Simulation summary

crystal & symmetry & case & theory & remark & result \\
\hline
Si₃GeSn₂ & #44 & +1.5% uniaxial strain along [010] & GFN1-xTB (tight binding) & - & energy relative to the unstrained structure 1.295 meV per atom; uniaxial normal stress (compression negative) 1.052 GPa \\
Sc₄InN₅ & #71 & +1.6% biaxial strain in the (010) plane & PET-MAD-S 1.6 (machine-learned potential) & - & energy relative to the unstrained structure 7.060 meV per atom; average in-plane stress (σxx + σyy)/2 (tensile > 0) 5.859 GPa \\
SiGe & #44 & +1% biaxial strain in the (010) plane & PET-OMAD-S (machine-learned potential) & - & energy relative to the unstrained structure 2.092 meV per atom; average in-plane stress (σxx + σyy)/2 (tensile > 0) 1.572 GPa \\
Zn₂SnGeO₆ & #146 & +1.2% biaxial strain in the (0001) plane & optB88-vdW & - & energy relative to the unstrained structure 3.562 meV per atom; average in-plane stress (σxx + σyy)/2 (tensile > 0) 4.091 GPa \\
MgSn₃O₄ & #8 & +2.4% uniaxial strain along [001] & PBE+D3(BJ) & - & energy relative to the unstrained structure 1.582 meV per atom; uniaxial normal stress (compression negative) 1.234 GPa \\
Mo2SeTe3 & P3m1 & +1% uniaxial strain along [11-20] & PET-MAD-S 1.6+D3(BJ) (machine-learned potential) & - & energy relative to the unstrained structure 1.021 meV per atom; uniaxial normal stress (compression negative) 1.327 GPa \\
CdHgSSe & P3m1 & -2% biaxial strain in the (0001) plane & PBEsol & - & energy relative to the unstrained structure 6.347 meV per atom; average in-plane stress (σxx + σyy)/2 (tensile > 0) -1.825 GPa \\
cubic perovskite barium titanate & - & -1% biaxial strain in the (001) plane & WC & - & energy relative to the unstrained structure 2.933 meV per atom; average in-plane stress (σxx + σyy)/2 (tensile > 0) -3.870 GPa \\
Pb₂Cd₂SnTe₅ & #160 & +0.75% biaxial strain in the (0001) plane & PET-OMat-S (machine-learned potential) & - & energy relative to the unstrained structure 0.587 meV per atom; average in-plane stress (σxx + σyy)/2 (tensile > 0) 0.384 GPa \\
Sn₂GeSiO₈ & #82 & +1.6% biaxial strain in the (110) plane & MACE-MPA-0+D3(BJ) (machine-learned potential) & - & energy relative to the unstrained structure 4.034 meV per atom; average in-plane stress (σxx + σyy)/2 (tensile > 0) 3.734 GPa \\
InGaAs2 & R-3m & -1.6% biaxial strain in the (0001) plane & PET-OMat-S (machine-learned potential) & - & energy relative to the unstrained structure 1.892 meV per atom; average in-plane stress (σxx + σyy)/2 (tensile > 0) -0.862 GPa \\
CaCdAsI & #25 & +3% uniaxial strain along [001], other dimensions held & PBE+D4 & - & energy relative to the unstrained structure 2.727 meV per atom; uniaxial normal stress (compression negative) 0.751 GPa \\
cubic perovskite rubidium zinc fluoride & #221 & +1.5% shear strain between [110] and [001] & PBE & - & energy relative to the unstrained structure 0.386 meV per atom; shearing stress 0.554 GPa \\
PbSnO₂ & #129 & +0.8% biaxial strain in the (001) plane & PET-OMAD-S+D3(BJ) (machine-learned potential) & - & energy relative to the unstrained structure 1.064 meV per atom; average in-plane stress (σxx + σyy)/2 (tensile > 0) 1.208 GPa \\
Mg₅Se₂Te₃ & #12 & +2.25% shear strain between [100] and [010] & PET-MAD-S 1.6 (machine-learned potential) & - & energy relative to the unstrained structure 1.216 meV per atom; shearing stress 0.747 GPa \\
CoPt3Ni2Cu6 & Pmm2 & -2.4% biaxial strain in the (100) plane & PBEsol & doubtful & energy relative to the unstrained structure 13.09 meV per atom \\